Computed values

formula; space group; system; theory; remark; formation energy [eV]
Mg3MnN3; Cmcm, No. 63; neutral manganese vacancy defect (VMn), 28 atoms per supercell, pure elements as reference; DFT (LDA); doubtful: it includes the strain energy of another functional's geometry; 3.85
Sc9ZrAl2; P4/mmm, No. 123; neutral aluminum on the scandium site (AlSc) (site 3 of 4), 24 atoms per supercell, pure elements as reference; SCAN+rVV10; doubtful: it includes the strain energy of another functional's geometry; -0.57
ZnGa2SnN4; I-4, No. 82; neutral tin on the zinc site (SnZn), 40 atoms per supercell, pure elements as reference; r2SCAN+D3(BJ); -; 3.34
Y3Zr3TaN8; R-3m, No. 166; neutral zirconium vacancy defect (VZr), 30 atoms per supercell, pure elements as reference; DFT-PBEsol; -; 7.44
Ti3Ta2Ge3; P63/mcm, No. 193; neutral interstitial carbon atom (C_i), 32 atoms per supercell, pure elements as reference; DFT (LDA); doubtful: it includes the strain energy of another functional's geometry; -2.26
TaW; P-1, No. 2; neutral tungsten vacancy defect (VW) (site 4 of 4), 32-atom cell, W-rich growth conditions; vdW-DF; doubtful: it includes the strain energy of another functional's geometry; 3.87
Ca2Pd3Sn2; R3m; neutral Ca vacancy (13-fold site), 28-atom cell, from the pure elements; DFT-HSE06; doubtful: it includes the strain energy of another functional's geometry; 1.38
Pd15AuSn4; P4/mmm, No. 123; neutral palladium vacancy defect (VPd) (site 1 of 6), 40 atoms per supercell, pure elements as reference; r2SCAN+SOC; doubtful: it includes the strain energy of another functional's geometry; 1.16
Cs2ZnS2; Ibam, No. 72; neutral interstitial oxygen atom (O_i), 30 atoms per supercell, pure elements as reference; DFT-PBEsol; -; -1.06
TiPt12Sn3; P4/mmm; neutral Sn-on-Pt antisite (site 2 of 5), 32-atom cell, from the pure elements; r2SCAN+SOC; doubtful: it includes the strain energy of another functional's geometry; 2.73
Ga4Al2PAs5; P1, No. 1; neutral interstitial hydrogen atom (H_i), 24 atoms per supercell, pure elements as reference; WC; doubtful: it includes the strain energy of another functional's geometry; 1.60
Hf2TiPt9; P4/mmm, No. 123; neutral platinum vacancy defect (VPt) (site 3 of 4), 24 atoms per supercell, pure elements as reference; PET-MAD-S 1.6 (machine-learned potential); -; 2.27
CoNi7; Fm-3m, No. 225; neutral nickel vacancy defect (VNi) (next to 12 Ni), 32-atom cell, Ni-rich growth conditions; DFT-PBEsol; -; 1.64
Ca6InO8; Fm-3m; neutral O vacancy (6-fold site), 30-atom cell, from the pure elements; DFT-PBEsol; -; 2.82
MnRhAs; P63mc; neutral As-on-Mn antisite, 36-atom cell, from the pure elements; DFT-r2SCAN; -; 1.78
Ti8C5O3; R-3m, No. 166; neutral titanium vacancy defect (VTi) (next to 4 C and 2 O), 32 atoms per supercell, pure elements as reference; DFT-HSE06; doubtful: it includes the strain energy of another functional's geometry; 4.98